Calculated properties

Formula	Case	Theory	Remark	Molecular adsorption energy (negative if bound) [eV]
methylated amorphous SiO2 (a model of SiOCH), with 2.8 Si-CH3 and 1.4 OH per nm²	SiCl4 adsorbed, 1.45 nm² cell	ωB97M-V//r2SCAN+rVV10	not checked against measurements; one patch of a glass that a learned potential made; the slab may have a lower form	-0.50